Simulation summary

## Li$_3$Ag$_3$Sn$_2$ in Pmm2, neutral tin vacancy (site 1 of 2), (001) biaxial strain ε = -1% (indexed on the ordered crystal's axes), 32 atoms per cell
PBEsol results
average displacement of first-nearest-neighbor atoms away from the defect site: -0.024 Å
max. displacement of host atoms: 0.161 Å

## ScAl$_3$O$_6$ in R3, neutral aluminum vacancy (site 1 of 3), simulation box of 40 atoms
PBEsol results
average displacement of first-nearest-neighbor atoms away from the defect site: 0.187 Å
max. displacement of host atoms: 0.390 Å

## Pt$_5$Rh$_3$ in I4/mmm, neutral platinum vacancy (next to 8 Pt and 4 Rh), -0.5% biaxial strain in the (001) plane, 32-atom supercell
PBEsol results
average displacement of first-nearest-neighbor atoms away from the defect site: -0.060 Å
max. displacement of host atoms: 0.074 Å

## Sb4Se3Te3 in P-1, neutral Te vacancy (3-fold site), 30-atom cell
PBE+D3(BJ) results
average displacement of first-nearest-neighbor atoms away from the defect site: -0.155 Å
max. displacement of host atoms: 0.425 Å

## MgZn$_5$O$_6$ in P3m1, neutral zinc vacancy (site 3 of 5), simulation box of 36 atoms
PBE results
average displacement of first-nearest-neighbor atoms away from the defect site: 0.292 Å
max. displacement of host atoms: 0.355 Å

## YGe2SbTe5 in P3m1, neutral Te-on-Sb antisite, 36-atom cell
rev-vdW-DF2 results
average displacement of first-nearest-neighbor atoms away from the defect site: 0.098 Å
max. displacement of host atoms: 0.222 Å

## half-Heusler TiPtSn, neutral tin vacancy, simulation box of 24 atoms
r2SCAN results
average displacement of first-nearest-neighbor atoms away from the defect site: 0.006 Å
max. displacement of host atoms: 0.025 Å

## ordered NaAlSi$_{0.5}$Ge$_{0.5}$ in P4mm, neutral sodium vacancy (next to 4 Al, 1 Ge, 4 Na and 4 Si), simulation box of 24 atoms
PBE results
average displacement of first-nearest-neighbor atoms away from the defect site: -0.052 Å
max. displacement of host atoms: 0.124 Å

## GeSi7 in R3, neutral Ge vacancy, 32-atom cell
PBEsol results
average displacement of first-nearest-neighbor atoms away from the defect site: -0.465 Å
max. displacement of host atoms: 1.187 Å

## Sn$_4$Ge$_2$HfSiO$_{16}$ in Fmmm, neutral tin vacancy (site 2 of 2), simulation box of 24 atoms
PBE results
average displacement of first-nearest-neighbor atoms away from the defect site: 0.058 Å
max. displacement of host atoms: 0.078 Å

## CoNiCu2Al6 in P3m1, neutral Al vacancy (next to 6 Al, 3 Co and 3 Cu), 30-atom cell
PBEsol results
average displacement of first-nearest-neighbor atoms away from the defect site: -0.049 Å
max. displacement of host atoms: 0.114 Å

## TaMoS$_3$Se in P3m1, neutral selenium antisite on the sulfur site (site 2 of 3), simulation box of 24 atoms
PBE+D3(BJ) results
average displacement of first-nearest-neighbor atoms away from the defect site: 0.040 Å
max. displacement of host atoms: 0.040 Å

## AgFeC$_2$O$_6$ in R-3, neutral carbon vacancy, simulation box of 30 atoms
PBE results
remark: not the ground state
average displacement of first-nearest-neighbor atoms away from the defect site: 0.353 Å
max. displacement of host atoms: 0.468 Å

## ordered Sn$_{0.25}$Ge$_{0.75}$ in P3m1, neutral germanium vacancy (site 5 of 6), simulation box of 32 atoms
PBE results
average displacement of first-nearest-neighbor atoms away from the defect site: -0.136 Å
max. displacement of host atoms: 0.756 Å

## ZrMoN$_2$ in P-6m2, neutral molybdenum antisite on the zirconium site, simulation box of 36 atoms
PBEsol results
average displacement of first-nearest-neighbor atoms away from the defect site: -0.047 Å
max. displacement of host atoms: 0.052 Å

## W4SSe7 in P3m1, neutral Se vacancy (site 3 of 7), 36-atom cell
PBE+D3(BJ) results
average displacement of first-nearest-neighbor atoms away from the defect site: -0.078 Å
max. displacement of host atoms: 0.087 Å

## hexagonal zinc telluride in P6$_3$mc, neutral tellurium vacancy, simulation box of 36 atoms
PBE results
average displacement of first-nearest-neighbor atoms away from the defect site: -0.081 Å
max. displacement of host atoms: 1.339 Å

## ordered Hg$_{0.5}$Zn$_{0.5}$S$_{0.75}$Se$_{0.25}$ in P3m1, neutral mercury vacancy (next to 1 S and 3 Se), simulation box of 32 atoms
PBEsol results
average displacement of first-nearest-neighbor atoms away from the defect site: -0.335 Å
max. displacement of host atoms: 0.404 Å

## Heusler LiPd$_2$Ge, neutral palladium vacancy, simulation box of 32 atoms
PBEsol results
average displacement of first-nearest-neighbor atoms away from the defect site: -0.150 Å
max. displacement of host atoms: 0.313 Å

## HgZnTe2 in P3m1, neutral Hg vacancy, 36-atom cell
PBEsol results
average displacement of first-nearest-neighbor atoms away from the defect site: -0.335 Å
max. displacement of host atoms: 0.381 Å

## ordered GaP$_{0.5}$As$_{0.5}$ in R3m, neutral phosphorus vacancy (site 1 of 2), simulation box of 32 atoms
LDA results
average displacement of first-nearest-neighbor atoms away from the defect site: -0.131 Å
max. displacement of host atoms: 0.554 Å

## shandite-type Ni$_3$Sn$_2$S$_2$ in R-3m, neutral tin antisite on the sulfur site, simulation box of 28 atoms
PBE results
average displacement of first-nearest-neighbor atoms away from the defect site: 0.094 Å
max. displacement of host atoms: 0.259 Å

## ordered AlSb$_{0.25}$As$_{0.75}$ in P-43m, neutral aluminum antisite on the arsenic site, simulation box of 32 atoms
PBE results
average displacement of first-nearest-neighbor atoms away from the defect site: 0.085 Å
max. displacement of host atoms: 0.194 Å

## cesium fluorosilicate in Fm-3m, neutral fluorine vacancy, simulation box of 36 atoms
r2SCAN results
average displacement of first-nearest-neighbor atoms away from the defect site: -0.038 Å
max. displacement of host atoms: 0.042 Å